Within PET-OMAD-S (machine-learned potential), rhombohedral Cd5ZnSSe5 [#146] (+1% biaxial strain in the (0001) plane) is found to have a frequency of the lowest Γ-point optical mode (negative values denote imaginary frequencies) of 36.16 cm^-1.

Within DFT-PBEsol, orthorhombic ZrAuZnSn [#47] is found to have a Poisson's ratio ν_H in the Hill approximation of 0.307, a polycrystalline longitudinal sound velocity of 4.267 km/s, a transverse elastic wave velocity in the polycrystal of 2.252 km/s and a Θ_D (elastic) of 283.4 K.

Within DFT-HSE06, monoclinic MgAgGaSe3 [#8] is found to have an enthalpy of formation of -0.84 eV per atom.

Within DFT-HSE06, cubic MgGd3O [#221] (remark: not the ground state) is found to have a net spin moment of 4.41 μ_B/atom.

Within r2SCAN+D3(BJ), Bi6WO12 [R-3] (+3% shear strain between [1-100] and [11-20]) is found to have a ⟨ε_∞⟩ of 6.023 and an orientationally averaged refractive index in the long-wavelength limit of 2.454.

Within DFT-HSE06, tetragonal CsNaOsO4 [#82] is found to have a computed direct band gap of 2.639 eV.

AlCu [P6/mmm] (+1.2% uniaxial strain along [1-100]) was studied in DFT-r2SCAN, where its frequency of the lowest Γ-point optical mode (negative values denote imaginary frequencies) equals 83.45 cm^-1.

tetragonal CsKH2I4 [#97] (at 1.5 GPa) was studied in DFT-HSE06, where its computed E_gap equals 4.61 eV.

Within DFT-PBEsol, Y2Se3 [C2/m] (-3% biaxial strain in the (001) plane) is found to have a frequency of the lowest Γ-point optical mode (negative values denote imaginary frequencies) of 76.12 cm^-1.

Within SCAN, CsYSe2 [R3m] (remark: doubtful: it includes the strain energy of another functional's geometry) is found to have an enthalpy of formation of -1.99 eV per atom.

Within DFT-r2SCAN, tetragonal Ga2AlNAs2 [#119] (at 10 GPa) is found to have a frequency of the lowest Γ-point optical mode (negative values denote imaginary frequencies) of 73.63 cm^-1.

Within DFT-r2SCAN, hexagonal BaZnGe [#194] is found to have a frequency of the lowest Γ-point optical mode (negative values denote imaginary frequencies) of 65.60 cm^-1.

BaSnAs [P21/m] was studied in r2SCAN+SOC, where its volume per atom equals 32.8 A^3/atom.

Within DFT-PBEsol, titanite-type CaGe2O5 [#15] (-1% uniaxial strain along [010]) is found to have a frequency of the lowest Γ-point optical mode (negative values denote imaginary frequencies) of 78.13 cm^-1, a ⟨ε_∞⟩ of 3.874 and an orientationally averaged refractive index in the long-wavelength limit of 1.968.

AlTlBi2 [I-42d] was studied in SevenNet-0 (machine-learned potential), where its enthalpy of formation equals 0.12 eV per atom.

orthorhombic Ba2La2AsP [#74] was studied in r2SCAN+rVV10, where its average DOS within approximately ±0.4 eV of the Fermi level equals 0.860 states/eV per atom.

Within PBEsol0, tetragonal Al5N2As3 [#119] (on the lattice of Ga5N2As3) is found to have a computed E_gap of 2.41 eV.

tetragonal YInAl2N4 [#82] was studied in MS1 (remark: doubtful), where its direction-averaged hole mass m_h (harmonic mean) equals 1.392 m_e.

tetragonal TaWRu4Rh2 [#123] was studied in DFT (LDA), where its volume per atom equals 13.9 A^3/atom.

Within HISS, tetragonal SrHfAu2 [#123] (on the lattice of SrHfPd2) (remark: without LO-TO splitting) is found to have a highest Γ-point phonon frequency of 149 cm^-1.

CuCl3 [C2/m] was studied in HSE06+D3(BJ) (remark: not the ground state), where its computed E_gap equals 1.31 eV.

Within OFR2, hexagonal ScTiIr [#189] is found to have an average DOS within approximately ±0.2 eV of the Fermi level of 1.185 states/eV per atom.

tetragonal LaCuIn3 [#107] was studied in DFT (LDA), where its enthalpy of formation equals -0.44 eV per atom.

Within DFT-PBEsol, hexagonal perovskite Ba5Ta4O15 is found to have a frequency of the lowest Γ-point optical mode (negative values denote imaginary frequencies) of 64.75 cm^-1, a ⟨ε_∞⟩ of 4.848, an orientationally averaged refractive index in the long-wavelength limit of 2.202 and a refractive index difference n_e − n_o of -0.115.